{"formula": "NiCuSi", "sg": "F-43m", "case": "(110) face, t_film = 5.7 Å", "xc": "DFT-PBEsol", "E_vac − EF [eV]": 4.75}
{"formula": "Ru5Si3", "sg": "Pbam", "case": "(100) face, t_film = 13.0 Å", "xc": "BLYP", "E_vac − EF [eV]": 4.00}
{"formula": "Ta", "sg": "Im-3m", "case": "(111) surface, 13.3 Å film", "xc": "DFT (LDA)", "E_vac − EF [eV]": 4.06, "measured": "work function = 4 eV (single crystal, (111) face, linear temperature fit extrapolated to 0 K, thermionic emission)"}
{"formula": "Fe4Co", "sg": "I4/m", "case": "(110) surface, 13.5 Å film", "xc": "DFT-r2SCAN", "E_vac − EF [eV]": 3.98}